| Crystal | Symmetry | Functional | Result |
|---|---|---|---|
| C₄H₁₂ORe | C2/c | r2SCAN+rVV10 | electron occupation of the 2p subshell per oxygen atom 4.6; band center ε_2p − E_VBM of occupied O states -3.78 eV |
| GaCrAsO6 | P42nm | DFT-HSE06 | largest magnitude of the magnetisation integrated over one Cr-centred atomic sphere 1.72 μ_B |